Simulation summary

PrYAl4 in F-43m (+1% biaxial strain in the (001) plane) was studied in DFT (PBE), where its net spin moment equals 0.43 μ_B/atom.
Within DFT (PBEsol), MnZnTe2 in R-3m is found to have a net spin moment of 0.95 μ_B/atom.
V4W4SnSi3 in P-43m was studied in DFT (PBE), where its net spin moment equals 0.30 μ_B/atom.
Within DFT (PBEsol), lithium iron(III) oxide in R-3m is found to have a net spin moment of 0.25 μ_B/atom.
Within DFT (LDA), VSnO4 in Pnc2 is found to have a net spin moment of 0.17 μ_B/atom.
Within DFT (LDA), FePtNi6 in P4/mmm is found to have a net spin moment of 0.80 μ_B/atom.
Within PBE+D3(BJ), VSnS4 in P3m1 (spins alternating (0001) planes) is found to have a net spin moment of 0.00 μ_B/atom.
Within rSCAN, NiAgPt2 in P4/mmm (on the lattice of NiAgCu2) is found to have a net spin moment of 0.29 μ_B/atom.